DFT results

crystal & case & theory & result \\
\hline
first transition state (TS1) in the aqueous reaction of F⁻ with Ti(OH)$_2$F-OTi(OH)$_3$ (TiO$_2$ model cluster, Ti-O scission) & 3 further explicit waters, etchant at 1 mol/L, a path on which the metal first binds the new group; at this point: Ti-F forms & ωB97M-V/SMD//B3LYP-D4 & Ti-O Wiberg bond order (bond to the leaving group) 1.15; Wiberg bond index (WBI) for the incipient Ti–F bond 0.07 \\
the first intermediate in the aqueous cleavage of the Ti-O bond of TiF3-OTi(OH)3 (a cluster model of TiO2) by HF & 3 further explicit waters, etchant at 1 mol/L, a path on which the metal first binds the new group; at this point: with the bond whole and a new group other than water on the metal & ωB97M-V/SMD//B3LYP-D4 & Ti-O Wiberg bond order (bond to the leaving group) 1.03; charge of the central Ti in Knizia's intrinsic atomic orbital scheme 1.59 e; IAO atomic charge on the departing O atom -0.68 e \\
fifth intermediate in the aqueous cleavage of the Ti-O bond of Ti(OSiH3)2(OH)-OSiH3 (a cluster model of a silicate of Ti) by H2O2 (keeping its O-O bond) & 3 further explicit waters, etchant at 1 mol/L, a path on which the metal first binds the new group; at this point: with the bond whole and a new group other than water on the metal & ωB97M-V/SMD//B3LYP-D4 & Ti-O Wiberg bond order (bond to the leaving group) 0.31; charge of the central Ti in Knizia's intrinsic atomic orbital scheme 1.44 e; IAO atomic charge on the departing O atom -0.85 e \\